orthorhombic HfTi2Se in Cmcm, #63 / DFT (r2SCAN) / absorption of a small sphere in water (400 to 700 nm): 13 μm²/μm³ / absorption of a small sphere in water (700 to 1350 nm): 4.7 μm²/μm³
orthorhombic CrPdPt4 in Pmmm, #47 / DFT (r2SCAN) / states at the Fermi level: 1.28 per eV per atom